| compound | symmetry | method | calculated direct band gap [eV] |
|---|---|---|---|
| CTe₂ (carbon ditelluride) | No. 64 | r2SCAN+D3(BJ) | 1.025 |